First-principles data

crystal & system & functional & remark & stable charge state q at E$_F$ = E$_V$ (Al$_{0.25}$Ga$_{0.75}$N) [e] & favored charge state under n-type-limit conditions, E$_F$ = E$_C$ of Al$_{0.25}$Ga$_{0.75}$N [e] \\
\hline
•N≡Ga2Al dangling bond with an added F, near the interface of SiO$_2$ on polar-face Al$_{0.25}$Ga$_{0.75}$N & at a depth of 1.1 Å in Al$_{0.25}$Ga$_{0.75}$N, measured from interface 2 between its N face (000$\bar{1}$) and SiO$_2$ & TASK & one site in one model; shallow levels aren't counted; a lower structure may be missing; the passivant doesn't stay bonded at the defect; the defect moves or rebonds away from this site & 0.00 & -2 \\